Calculated properties

## 2H-GaS, temperature: 600 K
r2SCAN+rVV10 results
lattice contribution to the thermal conductivity parallel to a: 17 W/(m·K)
phonon thermal conductivity along b: 17 W/(m·K)
lattice thermal conductivity along [001]: 1.1 W/(m·K)

## MgCdS2 in Cm, temperature: 300 K
r²SCAN results
phononic part of the thermal conductivity: 8.1 W/(m·K)
lattice thermal conductivity κl in the absence of isotopic disorder: 8.3 W/(m·K)
lattice thermal conductivity at a grain size of 100 nm: 3.9 W/(m·K)
lattice thermal diffusivity (D_lat): 5.2 mm²/s
volumetric specific heat at constant volume: 1.56 MJ/(m³ K)
heat-capacity-weighted relative anharmonic linewidth (% of phonon frequency): 1.3

## PtS2 in R-3m, at 600 K
r2SCAN+rVV10 results
lattice contribution to the thermal conductivity parallel to a: 56 W/(m·K)
phonon thermal conductivity along b: 56 W/(m·K)
lattice thermal conductivity along [001]: 0.80 W/(m·K)

## MgHgS2 in R3m, temperature: 300 K
r²SCAN results
phononic part of the thermal conductivity: 3.2 W/(m·K)
lattice thermal conductivity κl in the absence of isotopic disorder: 3.3 W/(m·K)
lattice thermal conductivity at a grain size of 100 nm: 2.5 W/(m·K)
lattice thermal diffusivity (D_lat): 2.1 mm²/s
volumetric specific heat at constant volume: 1.55 MJ/(m³ K)
heat-capacity-weighted relative anharmonic linewidth (% of phonon frequency): 4.1

## Mg3B7O13F boracite, temperature: 600 K
r²SCAN results
lattice contribution to the thermal conductivity parallel to a: 7.2 W/(m·K)
phonon thermal conductivity along b: 7.2 W/(m·K)
lattice thermal conductivity along [001]: 7.5 W/(m·K)

## ν-NdBO3, temperature: 300 K
r²SCAN results
lattice contribution to the thermal conductivity parallel to a: 2.9 W/(m·K)
phonon thermal conductivity along b: 2.8 W/(m·K)
lattice thermal conductivity along [001]: 3.0 W/(m·K)

## BeB2C2 in Pmmn, temperature: 300 K
r²SCAN results
lattice contribution to the thermal conductivity parallel to a: 160 W/(m·K)
phonon thermal conductivity along b: 43 W/(m·K)
lattice thermal conductivity along [001]: 160 W/(m·K)

## LaYS3 in Pnma, temperature: 300 K
r²SCAN results
lattice contribution to the thermal conductivity parallel to a: 2.1 W/(m·K)
phonon thermal conductivity along b: 4.0 W/(m·K)
lattice thermal conductivity along [001]: 1.6 W/(m·K)

## KPrS2 in R-3m, at 600 K
r2SCAN+rVV10 results
phononic part of the thermal conductivity: 2.1 W/(m·K)
lattice thermal conductivity κl in the absence of isotopic disorder: 2.1 W/(m·K)
lattice thermal conductivity at a grain size of 100 nm: 1.7 W/(m·K)
lattice thermal diffusivity (D_lat): 1.4 mm²/s
volumetric specific heat at constant volume: 1.46 MJ/(m³ K)
heat-capacity-weighted relative anharmonic linewidth (% of phonon frequency): 3.6

## perovskite PrGaO3, temperature: 600 K
r²SCAN results
lattice contribution to the thermal conductivity parallel to a: 2.8 W/(m·K)
phonon thermal conductivity along b: 3.1 W/(m·K)
lattice thermal conductivity along [001]: 3.4 W/(m·K)

## CuAsSe in Pbcn, at 300 K
r²SCAN results
phononic part of the thermal conductivity: 3.7 W/(m·K)
lattice thermal conductivity κl in the absence of isotopic disorder: 3.7 W/(m·K)
lattice thermal conductivity at a grain size of 100 nm: 2.1 W/(m·K)
lattice thermal diffusivity (D_lat): 2.0 mm²/s
volumetric specific heat at constant volume: 1.84 MJ/(m³ K)
heat-capacity-weighted relative anharmonic linewidth (% of phonon frequency): 1.9

## Mg2ZnSb2 in P3m1, temperature: 300 K
r²SCAN results
lattice contribution to the thermal conductivity parallel to a: 1.5 W/(m·K)
phonon thermal conductivity along b: 1.5 W/(m·K)
lattice thermal conductivity along [001]: 0.88 W/(m·K)

## CaMnSnO4 in Imma, temperature: 300 K
r2SCAN+U results
lattice contribution to the thermal conductivity parallel to a: 8.8 W/(m·K)
phonon thermal conductivity along b: 6.0 W/(m·K)
lattice thermal conductivity along [001]: 5.8 W/(m·K)

## Nb3Se4 in P63/m, temperature: 600 K
r²SCAN results
remark: metallic, and in good metals electrons carry most of the heat; by r2SCAN, their part is 1.9 W/(m K) at 300 K; the lattice part leaves out scattering by electrons, so may be too high
lattice contribution to the thermal conductivity parallel to a: 1.5 W/(m·K)
phonon thermal conductivity along b: 1.5 W/(m·K)
lattice thermal conductivity along [001]: 4.1 W/(m·K)

## ZnO in P63mc, temperature: 300 K
r²SCAN results
phononic part of the thermal conductivity: 35 W/(m·K)
lattice thermal conductivity κl in the absence of isotopic disorder: 38 W/(m·K)
lattice thermal conductivity at a grain size of 100 nm: 17 W/(m·K)
lattice thermal diffusivity (D_lat): 12 mm²/s
volumetric specific heat at constant volume: 2.81 MJ/(m³ K)
heat-capacity-weighted relative anharmonic linewidth (% of phonon frequency): 0.73
measured: ZnO (wurtzite, P63mc): thermal conductivity = 60 W/(m K) (300 K)

## Li3AlSiO5 in Pna21, temperature: 600 K
r²SCAN results
phononic part of the thermal conductivity: 6.7 W/(m·K)
lattice thermal conductivity κl in the absence of isotopic disorder: 6.7 W/(m·K)
lattice thermal conductivity at a grain size of 100 nm: 5.1 W/(m·K)
lattice thermal diffusivity (D_lat): 1.8 mm²/s
volumetric specific heat at constant volume: 3.69 MJ/(m³ K)
heat-capacity-weighted relative anharmonic linewidth (% of phonon frequency): 2.7

## La2O2S in P63/mmc, temperature: 300 K
r²SCAN results
lattice contribution to the thermal conductivity parallel to a: 11 W/(m·K)
phonon thermal conductivity along b: 11 W/(m·K)
lattice thermal conductivity along [001]: 7.3 W/(m·K)
measured: La2O2S (hexagonal, P-3m1): thermal conductivity = 0.05 W/(cm K) (single crystal)

## K2MnU3O11 in R-3c, temperature: 600 K
r2SCAN+U results
phononic part of the thermal conductivity: 1.4 W/(m·K)
lattice thermal conductivity κl in the absence of isotopic disorder: 1.4 W/(m·K)
lattice thermal conductivity at a grain size of 100 nm: 1.3 W/(m·K)
lattice thermal diffusivity (D_lat): 0.52 mm²/s
volumetric specific heat at constant volume: 2.67 MJ/(m³ K)
heat-capacity-weighted relative anharmonic linewidth (% of phonon frequency): 7.0

## ScCrN2 in R-3m, temperature: 600 K
r²SCAN results
lattice contribution to the thermal conductivity parallel to a: 20 W/(m·K)
phonon thermal conductivity along b: 20 W/(m·K)
lattice thermal conductivity along [001]: 17 W/(m·K)

## MgZrN2 in R-3m, temperature: 600 K
r²SCAN results
lattice contribution to the thermal conductivity parallel to a: 8.4 W/(m·K)
phonon thermal conductivity along b: 8.4 W/(m·K)
lattice thermal conductivity along [001]: 5.0 W/(m·K)

## HfSe2 in R-3m, at 300 K
r2SCAN+rVV10 results
phononic part of the thermal conductivity: 8.6 W/(m·K)
lattice thermal conductivity κl in the absence of isotopic disorder: 8.7 W/(m·K)
lattice thermal conductivity at a grain size of 100 nm: 4.4 W/(m·K)
lattice thermal diffusivity (D_lat): 5.6 mm²/s
volumetric specific heat at constant volume: 1.53 MJ/(m³ K)
heat-capacity-weighted relative anharmonic linewidth (% of phonon frequency): 2.8

## K2B2Se7 in C2/c, temperature: 600 K
r2SCAN+rVV10 results
phononic part of the thermal conductivity: 0.53 W/(m·K)
lattice thermal conductivity κl in the absence of isotopic disorder: 0.54 W/(m·K)
lattice thermal conductivity at a grain size of 100 nm: 0.48 W/(m·K)
lattice thermal diffusivity (D_lat): 0.34 mm²/s
volumetric specific heat at constant volume: 1.55 MJ/(m³ K)
heat-capacity-weighted relative anharmonic linewidth (% of phonon frequency): 6.2

## zircon-type YbPO4, temperature: 600 K
r²SCAN results
lattice contribution to the thermal conductivity parallel to a: 5.5 W/(m·K)
phonon thermal conductivity along b: 5.5 W/(m·K)
lattice thermal conductivity along [001]: 7.4 W/(m·K)

## Ba2GeO4 in Pnma, temperature: 600 K
r²SCAN results
lattice contribution to the thermal conductivity parallel to a: 0.85 W/(m·K)
phonon thermal conductivity along b: 1.1 W/(m·K)
lattice thermal conductivity along [001]: 1.1 W/(m·K)

## Cu2MgCr4S8 in R-3m, temperature: 600 K
r²SCAN results
phononic part of the thermal conductivity: 1.4 W/(m·K)
lattice thermal conductivity κl in the absence of isotopic disorder: 1.4 W/(m·K)
lattice thermal conductivity at a grain size of 100 nm: 1.2 W/(m·K)
lattice thermal diffusivity (D_lat): 0.57 mm²/s
volumetric specific heat at constant volume: 2.39 MJ/(m³ K)
heat-capacity-weighted relative anharmonic linewidth (% of phonon frequency): 8.0

## LaInO3 in P63cm, temperature: 300 K
r²SCAN results
phononic part of the thermal conductivity: 12 W/(m·K)
lattice thermal conductivity κl in the absence of isotopic disorder: 12 W/(m·K)
lattice thermal conductivity at a grain size of 100 nm: 5.3 W/(m·K)
lattice thermal diffusivity (D_lat): 5.5 mm²/s
volumetric specific heat at constant volume: 2.20 MJ/(m³ K)
heat-capacity-weighted relative anharmonic linewidth (% of phonon frequency): 2.5

## PdAlCrO6 in P42nm, temperature: 600 K
r²SCAN results
phononic part of the thermal conductivity: 12 W/(m·K)
lattice thermal conductivity κl in the absence of isotopic disorder: 12 W/(m·K)
lattice thermal conductivity at a grain size of 100 nm: 7.9 W/(m·K)
lattice thermal diffusivity (D_lat): 3.0 mm²/s
volumetric specific heat at constant volume: 3.91 MJ/(m³ K)
heat-capacity-weighted relative anharmonic linewidth (% of phonon frequency): 1.9

## B1 YN, temperature: 300 K
r²SCAN results
phononic part of the thermal conductivity: 21 W/(m·K)
lattice thermal conductivity κl in the absence of isotopic disorder: 21 W/(m·K)
lattice thermal conductivity at a grain size of 100 nm: 13 W/(m·K)
lattice thermal diffusivity (D_lat): 9.0 mm²/s
volumetric specific heat at constant volume: 2.35 MJ/(m³ K)
heat-capacity-weighted relative anharmonic linewidth (% of phonon frequency): 1.8

## Ga2GeSe in I-42d, temperature: 600 K
r²SCAN results
phononic part of the thermal conductivity: 4.5 W/(m·K)
lattice thermal conductivity κl in the absence of isotopic disorder: 4.6 W/(m·K)
lattice thermal conductivity at a grain size of 100 nm: 3.0 W/(m·K)
lattice thermal diffusivity (D_lat): 2.6 mm²/s
volumetric specific heat at constant volume: 1.72 MJ/(m³ K)
heat-capacity-weighted relative anharmonic linewidth (% of phonon frequency): 2.8

## YAlTiO5 in Pbam, at 600 K
r²SCAN results
phononic part of the thermal conductivity: 4.0 W/(m·K)
lattice thermal conductivity κl in the absence of isotopic disorder: 4.0 W/(m·K)
lattice thermal conductivity at a grain size of 100 nm: 3.4 W/(m·K)
lattice thermal diffusivity (D_lat): 1.1 mm²/s
volumetric specific heat at constant volume: 3.45 MJ/(m³ K)
heat-capacity-weighted relative anharmonic linewidth (% of phonon frequency): 3.6

## GaRhS3 in Pnma, at 300 K
r²SCAN results
lattice contribution to the thermal conductivity parallel to a: 9.8 W/(m·K)
phonon thermal conductivity along b: 45 W/(m·K)
lattice thermal conductivity along [001]: 11 W/(m·K)

## Na2Pd3O4 in Immm, temperature: 300 K
r²SCAN results
phononic part of the thermal conductivity: 20 W/(m·K)
lattice thermal conductivity κl in the absence of isotopic disorder: 20 W/(m·K)
lattice thermal conductivity at a grain size of 100 nm: 13 W/(m·K)
lattice thermal diffusivity (D_lat): 7.1 mm²/s
volumetric specific heat at constant volume: 2.75 MJ/(m³ K)
heat-capacity-weighted relative anharmonic linewidth (% of phonon frequency): 1.0